Crystal; Symmetry; System; Theory; Remark; Result
alpha-Ti; P63/mmc; F migration by the interstitial mechanism, path: the lowest for long-range travel; r2SCAN meta-GGA; -; barrier height for migration 1.45 eV
CH3CN adsorbed on Co(0001); -; -; r2SCAN+rVV10//rev-vdW-DF2; the same calculation in rev-vdW-DF2 missed its lab check on binding energies; "adsorption Gibbs free energy ΔG_ads(T, p) at T = 200 °C and p = 10 Pa, harmonic approximation -0.71 eV; adsorption Gibbs free energy ΔG_ads(T, p) at T = 300 °C and p = 10 Pa, harmonic approximation -0.45 eV; adsorption Gibbs free energy ΔG_ads(T, p) at T = 400 °C and p = 10 Pa, harmonic approximation -0.20 eV"
coincidence interface of Al(111) with N-terminated TiN(111); -; matched at 13:12 surface cells, rotated by 16.1°, TiN strained by -1.7% and -1.7%; r2SCAN+rVV10; "not checked against measurements; an idealized interface; the clean interface may be only metastable"; work of separation for cohesive failure in the Al, leaving its interfacial layer bonded to the other side 2.47 J/m^2
SiOCH(CH2N(CH3)2)(CH3)* + I* formation from SiIOCH(CH2N(CH3)2)(CH3)* on (111)-oriented, Ni/Si-terminated NiSi; -; -; r2SCAN+rVV10//rev-vdW-DF2; the same calculation in rev-vdW-DF2 missed its lab check; transition-state energy relative to the adsorbed reactant 0.04 eV